Computed values

Compound; Symmetry; Case; Method; Remark; Result
GeS2 in the amorphous state; -; reaction Ge-S + HBr → Ge-Br + H-S of one molecule with one Ge-S bond, attack at the Ge of one GeS4 unit, 2.21 Å bond taken as typical, leaving S shared by 2 Ge with a bridging angle of 98°; r2SCAN+rVV10; "this method missed its lab check on reaction energies; a learned potential made the glass; other bonds change too"; "free energy of reaction (each gas at 1 bar, 25 °C) 0.43 eV; free energy of reaction (each gas at 1 bar, 400 °C) 0.97 eV; free energy of reaction (each gas at 1 bar, 900 °C) 1.64 eV"
NTi; Fm-3m, No. 225; interstitial beryllium (Be_i) diffusion; RPBE on r2SCAN geometries; not checked against measurements; "migration barrier (in all three dimensions) 1.86 eV; solution energy at the highest saddle (against bulk Be) 5.51 eV"
the aqueous cleavage of the Si-Si bond of SiH2(OH)-Si(SiH3)2GeH3 (a cluster model of SiGe) by HF2⁻; -; 3 further explicit waters, etchant at 1 mol/L, associative path; LC-ωPBE-D3(BJ)/SMD//B3LYP-D4; "this method missed its lab check; the change with temperature is unreliable; rough, as its top isn't a saddle"; log10 of the Eyring rate per bond in s⁻¹ (80 °C, 1 mol/L of etchant) 2.5
polar orthorhombic (Pca21) HfO2 with La on 6.25% of the cation sites and Ta on 6.25% of the cation sites; -; (001) film, biaxial strain ε = 0%, one quasi-random cation arrangement in a Hf28La2Ta2O64 cell; r2SCAN+rVV10; -; mean polar displacement of the anions from their fluorite sites 0.279 Å
surface reaction Mo(NH3)P(PF3)3(ads) → MoP(PF3)3(ads) + NH3(ads) on Mo/N-terminated β-Mo2N(001); -; -; RPBE//rev-vdW-DF2; "this method puts whole depositions too far uphill; the program warned about an electronic state"; reaction energy (each species adsorbed separately) -1.15 eV
ordered Ga0.25Al0.75P; P-43m, No. 215; Ag_Al, ordered alloy; DFT-r2SCAN; the spin is unsure; "unpaired electrons (charge +1) 3; unpaired electrons (charge -1) 1; unpaired electrons (charge -2) 0.0; local moment on the Ag atom (charge +1, in its PAW sphere) 0.34 μB"
amorphous Ga-Zn oxide (Ga:Zn = 1:1); -; "Zn atom (bonded to 3 O; to 4 O without the defect; 3.92 Å from the defect) at an O vacancy (charge +2; the missing O was bonded to 2 Ga and 1 Zn; nearest metals Zn at 2.1 Å, Ga at 2.1 Å, Ga at 2.5 Å, Ga at 3.1 Å and Ga at 3.7 Å)"; DFT-r2SCAN; "such values missed their lab check; a learned potential made the glass; includes a lasting rearrangement of the glass"; "quadrupole coupling C_Q of ⁶⁷Zn 52.4 MHz; field-gradient asymmetry η 0.34"
amorphous indium-zinc oxide (2:1 In:Zn); -; "O atom (bonded to 3 In and 1 Zn; 3.23 Å from the defect) at an O vacancy (charge +2; the missing O was bonded to 3 In; nearest metals In at 1.9 Å, In at 2.2 Å, In at 2.5 Å, In at 3.0 Å and In at 3.2 Å)"; HSE06 on r2SCAN geometries; "such values missed their lab check; a learned potential made the glass"; quadrupole coupling C_Q of ¹⁷O -3.96 MHz
amorphous oxide with a metal composition of In:Ga:Zn = 5:1:6; -; "O atom (bonded to 4 Zn; 3.10 Å from the defect) at an O vacancy holding one H (charge +1; as H on metal; the missing O was bonded to 1 In and 2 Zn; nearest metals Zn at 1.9 Å, Zn at 2.0 Å, In at 2.3 Å, Zn at 2.8 Å and Zn at 3.1 Å)"; LAK on r2SCAN geometries; "such values missed their lab check; a learned potential made the glass; includes a lasting rearrangement of the glass"; quadrupole coupling C_Q of ¹⁷O -2.16 MHz
cubic O3Y2; Ia-3, No. 206; Si_Y-Vac_O complex, charge +2, spin 1/2, on the Y site with 6 O at a mean 2.28 Å, about C1 symmetry, nucleus: Y with 5 O at 2.20 to 2.51 Å, 4.01 Å from the atom with the most spin; PBEsol on HSE06 geometries; -; net spin on the atom (in its Voronoi cell) 0.179 electrons
θ-TaN(0001) capped by a complete NH layer in place of the next N plane; -; "reaction N-TaCl4* + H → N-TaCl3* + HCl (ligand's removal by a hydrogen atom; following N-H* + TaCl5 → N-TaCl4* + HCl; the grafted Ta is bonded to one N of the surface), slab model with a 0.89 nm² lateral cell"; rev-vdW-DF2//r2SCAN+rVV10; "not checked against measurements; a structure isn't fully relaxed; its electronic state is in doubt; other bonds change too"; reverse barrier (from the adsorbed products) 3.02 eV
reaction MoO2(acac)2* → MoO2(acac)* + acac* on Mo(111); -; acac: acetylacetonate; rev-vdW-DF2; "this method missed its lab check; no saddle, as the path falls straight to the products"; energy of the proposed path's top above the adsorbed reactant 0.20 eV
aluminum at the coincidence-lattice interface between the (111) face of Rh and the (0001) face of Ti; -; area per solute 1.00 nm², surface cell ratio 16:13, relative rotation 13.9°, residual Ti strain 1.6% / 1.6%; RPBE; "the same calculation in r2SCAN missed its lab check; an idealized interface, with no sites tried inside the Ti; the conductor would break within itself first"; Rice-Wang change in the work of separation per solute atom (negative if embrittling) (solute on the Ti fracture surface) 1.97 eV
wurtzite GaN; P63mc; Ca on Ga's site next to Ca on Ga's site, charge -1, spin 1/2, about Cs symmetry; DFT-HSE06; -; "net spin on all the Ca atoms 0.05 electrons; net spin on all the Ga atoms -0.01 electrons; net spin on all the N atoms 0.96 electrons"
the reactant complex of the gas-phase protolysis Ir(acac)(cod) + CH3CH(CH3)OH → Ir(CH3CH(CH3)O)(cod) + Hacac; -; "singlet; Hacac: acetylacetone (enol), acac: acetylacetonate, cod: 1,5-cyclooctadiene"; ωB97X-D3(BJ); -; "H-O distance (bond that the reaction forms) 2.01 Å; H-O Mayer bond order (bond that the reaction forms) 0.03"
RuO4/CoSi2(111), clean surface, Si-Co-Si trilayer termination; -; not dissociated, surface concentration 0.91E14 cm-2; rev-vdW-DF2; "not checked against measurements; partly dissociated, with a bond stretched by over 18%; at best metastable, as a reacted form is lower in r2SCAN+rVV10; a bond of the surface opens"; adsorption energy (negative if bound) -5.99 eV